compound, symmetry, functional, remark, result
monoclinic Co₄Fe₈V₃O₁₈(PO₄)₃, C2, r²SCAN+U, -, energy above competing phases 33 meV/atom
Y2ZnNiSe5, P1, r²SCAN+rVV10, -, energy above competing phases 55 meV/atom; cohesive energy 4.63 eV/atom; states at Fermi level 0.05 per eV per atom
rhombohedral Si₃BN₅, R-3, DFT (r2SCAN), -, energy above competing phases 127 meV/atom; cohesive energy 6.08 eV/atom
monoclinic InRhTiO₅, P2₁/c, DFT (r2SCAN), -, energy above competing phases 29 meV/atom
monoclinic CaMg₃Cd₂Bi₄, P2/m, r²SCAN+rVV10, -, energy above competing phases 28 meV/atom; states at Fermi level 0.08 per eV per atom
cubic MgMn₇, Im-3m, DFT (r2SCAN), -, energy above competing phases 37 meV/atom; states at Fermi level 0.62 per eV per atom
monoclinic Ga₃P₄, Cm, r²SCAN+rVV10, -, energy above competing phases 40 meV/atom
BeCrN2, R3m, DFT (r2SCAN), -, energy above competing phases 168 meV/atom
tetragonal lithium nickel oxide (LiNiO₂), I4₁/amd, r²SCAN+U, -, energy above competing phases 8 meV/atom
Sr3Tm2Si5, P21/m, DFT (r2SCAN), -, energy above competing phases 54 meV/atom; states at Fermi level 0.41 per eV per atom
orthorhombic CaMgRe₂O₆, Pmc2₁, hybrid DFT (HSE06), with spin-orbit coupling, energy above competing phases 93 meV/atom
orthorhombic SrInRhO₄, Pmc2₁, DFT (r2SCAN), -, energy above competing phases 14 meV/atom; cohesive energy 4.91 eV/atom